Simulation summary

Formula & Space group & Method & Total magnetic moment per atom [Bohr magnetons per atom] \\
\hline
Co$_{2}$Zr$_{2}$TaN$_{5}$ & #8 & r²SCAN+rVV10 & 0.00 \\
CuMgFeO$_{3}$ & #9 & r²SCAN+U & 0.00 \\